DFT results

According to DFT-r2SCAN, CuZnInSe₃ (Cm) has a mean distance d_avg of the 4 nearest atoms from the In site of 2.612 Å.